| Formula | Space group | Case | Functional | Smallest-magnitude principal component of the carbon-13 HFC tensor [MHz] | Middle principal component of the carbon-13 HFC tensor (ordered by magnitude) [MHz] | Largest-magnitude principal value of the ¹³C hyperfine tensor [MHz] | Part of the ¹³C hyperfine constant a_iso due to core-electron spin polarization [MHz] |
|---|---|---|---|---|---|---|---|
| 4H-silicon carbide | P6_3mc | defect pair of Be incorporated on the Si sublattice and O in an interstitial position, 4H polytype, charge -1, spin 1/2, on the quasi-cubic site of Si, about Cs symmetry, nucleus: C with 4 Si at 1.86 to 1.90 Å, 2.83 Å from the atom with the most spin, mean of 2 alike | HSE | 14.8 | 15.0 | 23.6 | -2.42 |
| cubic carbon | Fd-3m | substitutional W atom, charge 0, spin 1, about Td symmetry, nucleus: C with 4 C at 1.52 to 1.55 Å, 3.94 Å from the atom with the most spin, mean of 12 alike | HSE | 1.06 | 1.10 | 2.40 | -0.15 |